Calculated properties

r²SCAN gives tetragonal La1 P2 Rh5 Sb1 in P4/mmm a resistivity times mean free path along worst axis of 29.2 ×10⁻¹⁶ Ω m².